DFT results

zinc-blende aluminium arsenide in F4̄3m, Taᵢ defect by r2SCAN with HSE06 band edges (remark: a lower state may be missing) => highest stable charge 2 e, lowest stable charge 0.00 e